compound & space group & functional & result \\
\hline
Y$_2$TaB$_6$ & P6/mmm, #191 & DFT-r2SCAN & states at the Fermi level 0.20 per eV per atom \\
TiRhGa & P6$_3$/mmc, #194 & DFT-r2SCAN & interband ε2 (0.5 eV) 67; interband ε2 (0.75 eV) 82; interband ε2 (1 eV) 51; interband ε2 (1.25 eV) 35; interband ε2 (1.5 eV) 26; interband ε2 (2 eV) 22 \\
Mg$_2$SnCl$_6$ & P-31m, #162 & r²SCAN+rVV10 & mean Bader charge (Mg) 1.74 e; mean Bader charge (Sn) 1.40 e; mean Bader charge (Cl) -0.81 e \\
Ag$_3$In$_2$Sn$_2$ & C2/m, #12 & DFT-r2SCAN & nearest neighbours (Ag–In) 2.86 Å; nearest neighbours (Ag–Sn) 2.92 Å \\